| crystal | case | theory | remark | result |
|---|---|---|---|---|
| Ru_Ni at the (110) twin boundary of MnP-type NiSi | 1 solute atom per 0.68 nm² | DFT (r2SCAN) | not checked against measurements | lowest segregation energy, referenced to a substitutional site in bulk NiSi (negative values favour segregation) -0.13 eV |
| Ni substituting for Si at the coincidence interface of Pnma NiSi(010) with two sheets of graphene | substituting for Si 1.4 Å from the interface plane, one antisite atom per 1.13 nm², matched at 4:21 surface cells, rotated by 12.6°, graphene strained by 2.4% and 1% | r²SCAN+rVV10 | not checked against measurements; an idealized interface, with no sites tried inside the graphene | segregation energy from substitutional solution in the NiSi bulk (negative when the solute is bound) -1.32 eV |